formula & case & functional & remark & result \\
\hline
regular Al-O bond near the Al2O3/4H-SiC(0001) interface & 1.3 Å into the amorphous Al2O3 from interface 1, the Si face, (0001), of 4H-SiC against Al2O3, total charge 0, reaction: Al-O + H2O → Al-OH + H-O & r2SCAN & one path at one site in one model; an end point may not be fully relaxed; not checked against measurements & initial-state energy on the reaction path, measured from the bare neutral site and isolated H2O -0.40 eV; formation energy of the final state from the neutral site and gas-phase H2O 0.61 eV \\
oxygen vacancy near the GeO2/Ge(001) interface & 5.1 Å into the amorphous GeO2 from interface 2, total charge 0, reaction: Ge-Ge + H2O → Ge-OH + H-Ge & HISS & one path at one site in one model; may include a change elsewhere in the stack; not checked against measurements & initial-state energy on the reaction path, measured from the bare neutral site and isolated H2O -0.37 eV; transition-state energy relative to the isolated neutral site and gas-phase H2O 0.35 eV; formation energy of the final state from the neutral site and gas-phase H2O -1.34 eV \\
an O vacancy near the interface of HfO2/SiO2 on Si(001) (model 2) & 2.6 Å into the amorphous SiO2 from interface 1, the upper (001) face of Si against SiO2, total charge 0, reaction: Si-Si + H2O → Si-OH + H-Si & RPBE & one path at one site in one model; may include a change elsewhere in the stack; not checked against measurements & initial-state energy on the reaction path, measured from the bare neutral site and isolated H2O 0.46 eV; transition-state energy relative to the isolated neutral site and gas-phase H2O 1.41 eV; formation energy of the final state from the neutral site and gas-phase H2O -1.89 eV \\
intact Si-Si bond near the interface of SiO2 atop strain-relaxed Si0.5Ge0.5(001) & 0.7 Å into the Si0.5Ge0.5 from interface 2, total charge 0, reaction: Si-Si + H2O → Si-OH + H-Si & r2SCAN & one path at one site in one model; not checked against measurements & initial-state energy on the reaction path, measured from the bare neutral site and isolated H2O 0.06 eV; transition-state energy relative to the isolated neutral site and gas-phase H2O 1.81 eV; formation energy of the final state from the neutral site and gas-phase H2O 0.26 eV \\
regular In–O bond, near-interface, Al2O3 on In0.5Ga0.5As(001) with cation termination & 0.5 Å into the amorphous Al2O3 from interface 1, the upper cation-terminated (001) face of In0.5Ga0.5As against Al2O3, total charge 0, reaction: In-O + H2O → In-OH + H-O & HSE06 & one path at one site in one model; not checked against measurements & initial-state energy on the reaction path, measured from the bare neutral site and isolated H2O 0.62 eV; transition-state energy relative to the isolated neutral site and gas-phase H2O 1.09 eV \\
O vacancy defect near the polar-face SiO2/4H-SiC interface, model no. 3 & 0.6 Å into the amorphous SiO2 from interface 2, the C face, (000-1), of 4H-SiC against SiO2, total charge 0, reaction: Si-C + H2O → Si-OH + H-C & r²SCAN+rVV10 & one path at one site in one model; the bonds that change differ from those named; may include a change elsewhere in the stack; not checked against measurements & initial-state energy on the reaction path, measured from the bare neutral site and isolated H2O -0.48 eV; transition-state energy relative to the isolated neutral site and gas-phase H2O 2.53 eV; formation energy of the final state from the neutral site and gas-phase H2O -0.62 eV \\